1. TaB₂ (tantalum diboride) (space group P6/mmm, no. 191), migration of the Sb interstitial: PBEsol on r²SCAN geometries (remark: not checked against measurements) activation energy for migration within the (001) plane 1.95 eV, upper bound on the 3D migration barrier 4.45 eV, dissolution energy of Sb at the rate-limiting saddle point (reference: bulk antimony) 16.33 eV
2. AlP (F-43m) with Se replacing 1.56% of the P atoms (3.8×10²⁰ cm⁻³), neutral dopants arranged periodically, fixed undoped r2SCAN cell, without spin-orbit interaction: TASK on r²SCAN geometries (remark: not checked against measurements) EF − EC (rigid-band approximation, undoped host at the same electron concentration) 0.245 eV, g(EF) of the undoped host in the rigid-band model at equal electron concentration 2.5e+21 per eV per cm³
3. FeAl (iron monoaluminide) (space group Pm-3m, no. 221), under uniaxial tension along [111], all other stress components relaxed: DFT-r2SCAN (remark: a lower, probably false magnetic state was set aside; run without spin, though a magnetic state lies lower at the highest stress; past the first instability in r2SCAN) lowest normal-mode frequency of a small supercell at tensile strain ε = 17.5% (centre-of-mass translations omitted, negative for an unstable mode) -1.22 THz, lowest normal-mode frequency of a small supercell at tensile strain ε = 20% (centre-of-mass translations omitted, negative for an unstable mode) -3.14 THz
4. atomic Si adsorbed on Ni-terminated δ-Ni2Si(100) (axes b < a < c) precovered with 15.3 Si per nm², slab cell with a surface area of 1.05 nm²: RPBE//rev-vdW-DF2 (remark: the same calculation in rev-vdW-DF2 missed its lab check on clean surfaces; the surface itself rearranges) ΔE_ads relative to the clean surface (positive = weaker adsorption) 0.86 eV
5. amorphous 1:4:1 indium-gallium-zinc oxide, Zn atom (bonded to 4 O; to 5 O without the defect; 2.24 Å from the defect) at an O vacancy (charge +2; the missing O was bonded to 1 In, 1 Ga and 1 Zn; nearest metals Zn at 2.2 Å, In at 2.4 Å, Ga at 2.7 Å, Ga at 3.2 Å and Ga at 3.8 Å): HSE06 on r²SCAN geometries (remark: such values missed their lab check; a learned potential made the glass) ⁶⁷Zn quadrupolar coupling constant C_Q -11.0 MHz
6. gaseous MoO(NH2)2, name: diamidooxomolybdenum: binary-encounter-Bethe (BEB) theory on G0W0 levels//ωB97X-D3(BJ) (remark: not checked against measurements; a ground state's spin is unsure) electron-impact ionisation rate coefficient for Maxwellian electrons at kT = 2 eV 9.6e-16 m³/s, electron-impact ionisation rate coefficient for Maxwellian electrons at kT = 3 eV 5e-15 m³/s, electron-impact ionisation rate coefficient for Maxwellian electrons at kT = 5 eV 2.4e-14 m³/s, electron-impact ionisation rate coefficient for Maxwellian electrons at kT = 10 eV 1e-13 m³/s
7. clean (0001) surface of β-Si₃N₄, C atom (in C8H12Pt; bonded to H, 2 C and Pt) of reacted Pt(MeCp)Me3 (split into C9H15Pt (on N and Si) and H (on N)), coverage 0.67 × 10¹⁴ cm⁻²: HSE06 ΔSCF on r²SCAN+rVV10 geometries (remark: not checked against measurements; the surface is metastable, as it has a lower form; other products may be lower; less sure, as electrons probably drifted into a level that the hole pulls down) core-level C 1s binding-energy shift (relative to C bonded to H, 2 C and Pt in gaseous Pt(MeCp)Me3, a mean over 2 such atoms) 1.13 eV
8. anion-site As-doped (2.08%) layered hexagonal GaN, constrained flat, fully relaxed Ga₄₈N₄₇As supercell: r²SCAN+rVV10 (remark: not checked against measurements) a-axis lattice parameter 3.313 Å, c 4.786 Å
9. gas-phase dissociation Ru(CO)4(py)⁻ (in loosely held pieces) → Ru(CO)3(py)⁻ + CO, py: pyridine: ωB97M-V//ωB97X-D3(BJ) (remark: not checked against measurements) E_diss at 0 K 1.25 eV
10. amorphous HfOF₂ model, reaction HfH2* + F* + SiH4(g) → HfH3* + SiH3F(g) at a top Hf atom (originally bonded to 6 F), 1.39 nm² slab cell: RPBE//r²SCAN+rVV10 (remark: not checked against measurements; one site of one small amorphous model) ligand-uptake reaction energy 0.70 eV
11. HCOOH* dissociation to CHOH* and O* on the Rh(111) surface at a Cp precoverage of 1.9 nm⁻², slab cell with a surface area of 1.57 nm²: r²SCAN+rVV10//rev-vdW-DF2 (remark: the same calculation in rev-vdW-DF2 missed its lab check on clean surfaces' barriers; the slab's lower magnetic state isn't used) reverse activation barrier from the separately adsorbed products 0.86 eV
12. Al₃Ni₂ (space group P-3m1, no. 164), point defect Rh_Al, energetically preferred site among the inequivalent ones: DFT-r2SCAN QTAIM atomic charge q(Rh) -1.22 e, local magnetic moment on Rh 0 μ_B, relaxation volume ΔV_rel 0.1 Å^3, minimum Rh-Ni distance 2.52 Å, minimum Rh-Al distance 2.60 Å
13. amorphous oxide of In and Ga in the atomic ratio 1:2, Ga atom (bonded to 4 O; 3.54 Å from the defect) at an O vacancy (charge +2; the missing O was bonded to 1 In and 2 Ga; nearest metals Ga at 2.0 Å, Ga at 2.1 Å, In at 2.2 Å, Ga at 3.3 Å and Ga at 3.5 Å): LAK on r²SCAN geometries (remark: such values missed their lab check; a learned potential made the glass) nuclear quadrupole coupling constant C_Q of ⁷¹Ga -23.7 MHz
14. bare Ni(111) surface, ordered monolayer of the sulfonic acid C6H6O3S (R-SO3H → RSO3* + ½ H2, R = phenyl), grafting density 3.85 molecules/nm², 2 per simulation cell: r²SCAN+rVV10 on rev-vdW-DF2 geometries (remark: not checked against measurements) energy of reaction per attached molecule starting from the unfunctionalised substrate and the gas (negative if downhill) -1.85 eV, work function Φ of the uncoated substrate 5.01 eV
15. Hf (hafnium) (space group P6₃/mmc, no. 194), under uniaxial tension along [10-10], all other stress components relaxed: DFT-r2SCAN Young's modulus E in the linear elastic regime 161 GPa
16. the reaction CH3C(CH)OH* → CH3C(CH)O* + H* on Co/Si-terminated CoSi2(110): rev-vdW-DF2 length of the breaking O-H bond in the transition state 1.38 Å, imaginary frequency of the transition state (magnitude, rigid slab) 1035 1/cm, net Bader charge of the adsorbate at the transition state -1.06 e, zero-point energy correction to the forward activation energy -0.21 eV